{"formula": "triclinic CsRbCo2Br8", "sg": "P-1", "xc": "r2SCAN+U+rVV10", "mean Bader charge (Cs) [e]": 0.87, "mean Bader charge (Rb) [e]": 0.87, "mean Bader charge (Co) [e]": 1.17, "mean Bader charge (Br) [e]": -0.51}
{"formula": "anticotunnite Cs2S", "xc": "r2SCAN+rVV10", "mean Bader charge (Cs) [e]": 0.74, "mean Bader charge (S) [e]": -1.48}
{"formula": "monoclinic NiSe2Br", "sg": "C2/m", "xc": "r2SCAN+rVV10", "mean Bader charge (Ni) [e]": 0.55, "mean Bader charge (Se) [e]": -0.10, "mean Bader charge (Br) [e]": -0.34}
{"formula": "monoclinic TlIn4S5Br", "sg": "P21/m", "xc": "r2SCAN", "mean Bader charge (Tl) [e]": 0.69, "mean Bader charge (In) [e]": 1.21, "mean Bader charge (S) [e]": -0.98, "mean Bader charge (Br) [e]": -0.62}
{"formula": "tetragonal Zr4TiRh5", "sg": "P4/mmm", "xc": "r2SCAN", "mean Bader charge (Zr) [e]": 1.52, "mean Bader charge (Ti) [e]": 1.48, "mean Bader charge (Rh) [e]": -1.51}
{"formula": "trigonal In2Ga4O9", "sg": "P-3c1", "xc": "r2SCAN", "mean Bader charge (In) [e]": 1.96, "mean Bader charge (Ga) [e]": 1.99, "mean Bader charge (O) [e]": -1.32}
{"formula": "Cs2KScBi2", "sg": "Ibam", "xc": "r2SCAN+rVV10", "mean Bader charge (Cs) [e]": 0.69, "mean Bader charge (K) [e]": 0.71, "mean Bader charge (Sc) [e]": 1.51, "mean Bader charge (Bi) [e]": -1.80}
{"formula": "orthorhombic EuThF6", "sg": "Cmme", "xc": "r2SCAN", "mean Bader charge (Eu) [e]": 1.75, "mean Bader charge (Th) [e]": 3.03, "mean Bader charge (F) [e]": -0.80}
{"formula": "monoclinic Fr3IrF6", "sg": "C2/m", "xc": "r2SCAN", "mean Bader charge (Fr) [e]": 0.94, "mean Bader charge (Ir) [e]": 1.70, "mean Bader charge (F) [e]": -0.75}
{"formula": "RaLaZnAmO5", "sg": "Fmmm", "xc": "r2SCAN", "mean Bader charge (Ra) [e]": 1.58, "mean Bader charge (La) [e]": 2.07, "mean Bader charge (Zn) [e]": 1.20, "mean Bader charge (Am) [e]": 2.02, "mean Bader charge (O) [e]": -1.37}
{"formula": "triclinic C14H12CuN2O10", "sg": "P-1", "xc": "r2SCAN+rVV10", "mean Bader charge (N) [e]": -1.32, "mean Bader charge (H) [e]": 0.39, "mean Bader charge (Cu) [e]": 1.21, "mean Bader charge (C) [e]": 0.65, "mean Bader charge (O) [e]": -1.24}
{"formula": "tetragonal Ta4Nb4Pd", "sg": "I4/mmm", "xc": "r2SCAN", "mean Bader charge (Ta) [e]": 0.18, "mean Bader charge (Nb) [e]": 0.16, "mean Bader charge (Pd) [e]": -1.34}